Simulation summary

At the HSE06-D3//r2SCAN+rVV10 level, SiH2(NEt2)2 adsorbed on bare Si(100), with buckled dimers (p(2×2)) (coverage 0.42 per nm², reacted: split into SiC4H12N (on Si) and C4H10N (on Si), 1 Si-N bond opened) (remark: the same calculation in r2SCAN+rVV10 missed its lab check; other products may be lower) shows a reactive adsorption energy from the gas (negative if exothermic) of -3.39 eV.
According to ωB97M-V//r2SCAN+rVV10, SiH₂ adsorbed on the fluorinated α-Al₂O₃(0001) surface with a bridging F density of 15.3 nm⁻² (coverage 0.73 per nm², reacted: SiH2F (with F from the surface, on Al)) (remark: not checked against measurements; other products may be lower) has a reactive adsorption energy from the gas (negative if exothermic) of -0.33 eV.
At the r2SCAN+rVV10 level, butanal adsorbed on dried amorphous SiO2, with strained, exposed Si and 1.4 free OH per nm² (coverage 0.69 per nm², reacted: its O on 1 Si, 1 of its C on 1 O, inserted into a surface bond, and in the surface 1 Si-O bond opened) (remark: this method missed its lab check; one small patch, and a learned potential made the glass; the surface is metastable, as it has a lower form; other products may be lower) shows a reactive adsorption energy from the gas (negative if exothermic) of -2.50 eV.
According to rev-vdW-DF2//r2SCAN+rVV10, clean monoclinic HfO₂(001) substrate after O₃ adsorption (coverage 0.95 per nm², reacted: split into O2 (on Hf) and O (on Hf and O), 1 O-O bond opened) (remark: the surface is metastable, as it has a lower form; other products may be lower) has a reactive adsorption energy from the gas (negative if exothermic) of -1.61 eV.
According to rev-vdW-DF2//r2SCAN+rVV10, SiMe3Cl adsorbed on bare anatase TiO2(101) (coverage 0.86 per nm², reacted: split into SiC3H9 (on O) and Cl (on Ti), 1 Si-Cl bond opened) (remark: not checked against measurements; other products may be lower) has a reactive adsorption energy from the gas (negative if exothermic) of -1.11 eV.
According to vdW-DF2, Cr(CO)6 adsorbed on bare Cu(111) (coverage 1.14 per nm², reacted: split into CrC5O5 (on Cu) and CO (on Cu), 1 Cr-C bond opened) (remark: the same calculation in r2SCAN+rVV10 missed its lab check; other products may be lower) has a reactive adsorption energy from the gas (negative if exothermic) of -0.09 eV.